DFT results

Within r2SCAN0, Al2InO6Sc (R3) (remark: doubtful: it includes the strain energy of another functional's geometry) is found to have an energy relative to the composition-weighted average of ScIn3O6 and ScAl3O6 in their R3 forms of 11.15 meV per atom.